Computed values

BaTb2O4 in Pnma, no. 62 was studied in r2SCAN (on a learned potential's structures, which DFT didn't relax again where its forces were small, with any size correction from that potential's own relaxations), where its migration energy E_m of H_i along the easiest route equals 0.43 eV.

Within r2SCAN (on a learned potential's structures, which DFT didn't relax again where its forces were small, with any size correction from that potential's own relaxations), Ca2Ge3O8 in C2/m, no. 12 (ion: H, by: interstitial, directions: 1) is found to have a migration energy E_m of H_i along the easiest route of 0.82 eV.

Within r2SCAN (on a learned potential's structures, which DFT didn't relax again where its forces were small, with any size correction from that potential's own relaxations), corundum-type Mg4Ta2O9 in P-3c1, no. 165 is found to have a migration energy E_m of H_i along the easiest route of 0.527 eV.

Within r2SCAN (on a learned potential's structures, which DFT didn't relax again where its forces were small, with any size correction from that potential's own relaxations), TaMo2O6 in P4_2/mnm, no. 136 is found to have a migration energy E_m of H_i along the easiest route of 1.06 eV.

hexagonal GdInO3 was studied in r2SCAN (on a learned potential's structures, which DFT didn't relax again where its forces were small, with any size correction from that potential's own relaxations), where its migration energy E_m of H_i along the easiest route equals 0.567 eV.